dehydrated a-SiO2 (strained, exposed Si sites, 1.4 free OH nm⁻²), C atom (in C2H3O2; bonded to 2 O and C) of reacted acetic acid (split into C2H3O2 (on Si) and H (on O)), 0.69 nm⁻² coverage
functional: PBEsol ΔSCF on r2SCAN+rVV10 geometries
remark: not checked against measurements; one small patch, and a learned potential made the glass; the surface is metastable, as it has a lower form; other products may be lower; less sure, as electrons probably drifted into a level that the hole pulls down
core-level C 1s binding-energy shift (relative to C bonded to 2 O and C in gaseous AcOH): -0.13 eV